Simulation summary

We ran r2SCAN on the (100) surface of NbCu2 (space group I4/mmm) (4.1 Å film) and found that its electronic DOS in a window of about ±0.2 eV centered on the Fermi energy is 0.868 states/eV per atom.

We ran HSE12s on the (110) surface of Sc3Au2Cu (space group P4/mmm) (7.0 Å film) and found that its electronic DOS in a window of about ±0.2 eV centered on the Fermi energy is 0.656 states/eV per atom.

We ran BEEF-vdW on the (100) surface plane of Ti$_{3}$CN$_{2}$ (space group P4/nmm) (9.0 Å film) and found that its electronic DOS in a window of about ±0.2 eV centered on the Fermi energy is 0.432 states/eV per atom.

We ran r²SCAN+SOC on the (001) surface plane of PdIrSr$_{4}$ (space group C2/c) (9.6 Å film) and found that its electronic DOS in a window of about ±0.2 eV centered on the Fermi energy is 0.664 states/eV per atom.